First-principles data

At the HSE06 level, an H at an O vacancy site in amorphous In Al oxide with In and Al in the atomic ratio 2:1 (site-averaged) (remark: a learned potential made the glass; not checked against measurements; in r2SCAN it would probably ionise first at some sites) shows a ΔE‡ of the lowest-barrier H hop among metals, defect charge +1 of 1.21 eV.

According to r2SCAN, interstitial H near the interface of SiO2 on Si(001) (1.2 Å into the Si from interface 1, bonded to 2 Si at charge +1, bonded to 1 Si at charge -1, Fermi level at the VBM of Si, against H2 molecules) (remark: one site in one model; not checked against measurements) has a formation energy (q = +1) of 0.67 eV, a formation energy (q = 0) of 1.17 eV and a formation energy (q = -1) of 1.60 eV.

According to harmonic transition-state theory on optB88-vdW//rev-vdW-DF2, the reaction Ti(CH3)2Cp2* + H* → Ti(CH3)Cp2* + CH4* on Si/Ti-terminated C54-TiSi2(131) (axes a < b < c) (remark: the same calculation in rev-vdW-DF2 missed its lab check on barriers; only an estimate, as no saddle converged) has a base-10 logarithm of the per-site forward rate constant in s⁻¹ at 200 °C and unit coverages of 4.0, a base-10 logarithm of the per-site forward rate constant in s⁻¹ at 300 °C and unit coverages of 5.9 and a base-10 logarithm of the per-site forward rate constant in s⁻¹ at 400 °C and unit coverages of 7.2.

According to HSE06 on r²SCAN geometries, an O atom (neighbours Ga at 1.83 Å (which has 4 O), Ga at 1.94 Å (4 O), In at 2.08 Å (5 O); 2.47 Å from the defect) at interstitial H (charge -1; as H on metal; nearest metals Ga at 1.6 Å, In at 2.0 Å, Ga at 2.7 Å, In at 2.7 Å and Ga at 3.3 Å) in a-InGaO (In:Ga = 1:1) (remark: such values missed their lab check; a learned potential made the glass; usually not the lowest form at this charge) has a C_Q (e²qQ/h) of ¹⁷O of 5.76 MHz and a quadrupolar asymmetry of 0.11.

At the TASK on r²SCAN+rVV10 geometries level, bromine-doped 2H-MoS2 (P63/mmc) at a doping level of 5.8×10²⁰ atoms/cm³ (1.56% S-site substitution) (bulk layered crystal, periodic neutral dopants, undoped r2SCAN+rVV10 lattice, site symmetry m, no SOC) (remark: not checked against measurements; another form is close in energy, and other methods may prefer it) shows a shift on doping of the fourth-lowest level into which the conduction band edge splits (majority spin) of 0.047 eV and a spectral weight of the fourth-lowest level into which the conduction band edge splits (majority spin) of 28 %.

According to optB88-vdW//rev-vdW-DF2, CH3 adsorbed on Rh(211) precovered with 1.7 (MeCp) per nm² (1.78 nm² cell) (remark: the same calculation in rev-vdW-DF2 missed its lab check on clean surfaces; the layer has a lower arrangement that the search missed) has an energy of adsorption (negative = exothermic) of -2.38 eV.

According to r²SCAN+rVV10, WSSe bilayer sliding from AbA BcB to AbA CaC stacking, lower layer S-W-Se and upper layer Se-W-S from the bottom (compressive normal stress of 1 GPa across the layers, letters run bottom to top, capital letters denote anions) (remark: not checked against measurements) has a lattice constant (fixed at the monolayer value) of 3.237 Å, an unsigned potential step across a free-standing WSSe layer on this lattice of 0.716 V, a change in the electrostatic potential discontinuity, top-side minus bottom-side vacuum of 94.1 mV, a switchable 2D polarisation (half the magnitude of the change in vertical dipole per unit area) of 0.416 pC/m, an E_barrier for interlayer sliding of 18.14 meV per unit cell and an area-normalized sliding barrier of 2.000 meV/Å^2.

At the r²SCAN+rVV10 level, the clean InP(110) surface after uptake of 10.9 I atoms/nm² (cell area 1.47 nm²) (remark: a rebuilt layer, which a real surface needn't reach; from a provisional projection) shows a mean I-In ICOHP for added I bonded to 2 In of -2.89 eV and a mean ICOBI per I–In bond, added I with 2 In neighbors of 0.53.